First-principles data

* amorphous Al₂O₃ with 7.2×10¹⁴ F atoms/cm², reaction Al* + F* + Al(CH3)3(g) → Al(CH3)* + AlF(CH3)2(g) at a top Al atom (originally bonded to 2 O and 2 F), surface area of 1.11 nm² per cell: ωB97M-V//r2SCAN+rVV10 (remark: not checked against measurements; one patch of a glass that a learned potential made; the surface is metastable, as it has a lower form) reaction energy for uptake of the ligand -0.30 eV
* Ru(101̄1): cyclo[CH₂CH₂CH₂CH₂CH₂CH]* → cyclo[CH₂CH₂CH₂CH₂CHCH]* + H*: rev-vdW-DF2 (remark: not checked against measurements) reaction energy with each species adsorbed separately -0.56 eV
* a-InGaZnO₄ cooled at a rate of 3 × 10¹² K/s, hydroxyl's O at interstitial H (charge +1): HSE06 on r2SCAN geometries (remark: such values missed their lab check; a learned potential made the glass; some sites include a lasting rearrangement of the glass) 26-site mean of the magnitude of C_Q = eQV_zz/h for O-17 5.42 MHz, smallest absolute ¹⁷O quadrupole coupling constant C_Q among 26 sites 2.72 MHz, largest absolute ¹⁷O NQCC (C_Q) of 26 oxygen sites 7.15 MHz, standard deviation (1σ) of the magnitude of the ¹⁷O quadrupolar coupling constant C_Q over 26 sites 1.06 MHz, unsigned ¹⁷O QCC (C_Q), avg. of the 4 O(2 In, 1 Zn) sites 5.62 MHz, unsigned ¹⁷O QCC (C_Q), avg. of the 3 O(1 In, 1 Ga) sites 5.45 MHz
* monoclinic HfO₂, aluminum substituting for hafnium, charge -1, atom: Hf with 7 O at 2.05 to 2.25 Å, 3.7 Å from the defect: r2SCAN ΔSCF (remark: such values missed their lab check, which had only other elements; the frozen core may make Hf's shifts 10 to 20% too large) Hf 4f core-electron binding energy shift (ΔCEBE) relative to the pristine lattice -0.40 eV, initial-state Hf 4f binding-energy shift with respect to the pristine crystal -0.40 eV, final-state term of the Hf 4f CLS (referenced to the defect-free bulk) 0.00 eV
* aqueous half-reaction [Ge(OH)4] + 2 H⁺ + 2 e⁻ ⇌ [Ge(OH)2(H2O)] + H2O: ωB97M-V/SMD//B3LYP-D4 with 12 explicit outer waters (remark: the method's mean absolute error on like measurements is 0.19 V) standard reduction potential E° versus the standard hydrogen electrode -0.30 V
* gas-phase MoO₂Br₂···B(OH)(OSiH₃)₂ prereaction complex leading to MoO(OB(OSiH₃)₂)(OH)Br₂, singlet; second reactant: a molecular model of boron's hydroxyl; surface modeled: silica: PW6B95-D3(BJ)//ωB97X-D3(BJ) (remark: not checked against measurements) enthalpy minus the summed enthalpies of the isolated reactants, all at 298 K -28.8 kJ/mol
* surface reaction MoCl₄(ads) + Zn(ads) → MoCl₃(ads) + ZnCl(ads) on Mo(110): r2SCAN+rVV10//rev-vdW-DF2 (remark: this method puts whole depositions too far uphill) reaction energy with each species adsorbed separately 0.89 eV
* hydrolytic cleavage of the Ge–Cl bond in Ge(OH)₃-Cl in liquid water, 3 additional explicit water molecules, pure water, associative mechanism: ωB97M-V/SMD//B3LYP-D4 (remark: this method missed its lab check) electronic part (gas phase) of the Gibbs activation barrier at 25 °C -30.9 kJ/mol, solvation contribution to the Gibbs free energy of activation (implicit solvent, 25 °C) -2.6 kJ/mol, ZPE part of the Gibbs barrier (25 °C) 12.6 kJ/mol, thermal correction to ΔH‡ at 25 °C (ZPE not included) -5.4 kJ/mol, entropic component of the activation free energy (−TΔS, 25 °C) 54.6 kJ/mol
* In-Ga-Zn oxide (amorphous, 1:3:6 metal atomic ratio), Zn atom (bonded to 4 O; 3.49 Å from the defect) at an O vacancy holding two H (charge +2; as one H on metal and a hydroxyl; the missing O was bonded to 1 In, 1 Ga and 2 Zn; nearest metals Ga at 1.9 Å, Zn at 2.0 Å, Zn at 2.2 Å, In at 3.1 Å and Ga at 3.5 Å): LAK on r2SCAN geometries (remark: such values missed their lab check; a learned potential made the glass) zinc-67 quadrupolar coupling C_Q 18.5 MHz
* reaction HMe-amd* → Me-amd* + H* on Ni-terminated δ-Ni2Si(100) (axes b < a < c), HMe-amd: N,N'-dimethylacetamidine, Me-amd: N,N'-dimethylacetamidinate: RPBE//rev-vdW-DF2 reaction barrier measured from the adsorbed reactant 0.83 eV, energy of the activated complex relative to the reactant in the gas phase 0.11 eV
* OH-terminated amorphous SiO₂ (4.1 OH nm⁻²), band of the C-H stretch of CH2 bonded to C and N (the higher in wavenumber of 2 such; one mode per cell) at the reacting site before the step O-H* + O-Hf(NEtMe)3* → (O)2Hf(NEtMe)2* + HNEtMe (earlier: Hf(NEtMe)4 binds at O-H and loses NEtMe as HNEtMe), in-plane cell area of 1.5 nm²: rev-vdW-DF2 (remark: not checked against measurements; one small patch, and a learned potential made the glass) out-of-plane IR intensity per cell 7.3 km/mol
* 8-formula-unit BaTiO₃ perovskite supercell with 1 Ca substituted for Ba, stress-free, space group Cm, pseudocubic axes a ≤ b ≤ c: DFT-PBEsol (remark: the same calculation in PBEsol on the r2SCAN+rVV10 structure missed its lab check; functionals give different space groups) ε∞ along a 6.14, relative permittivity at optical frequencies for E ∥ b 6.14, high-frequency relative permittivity parallel to the c axis 5.77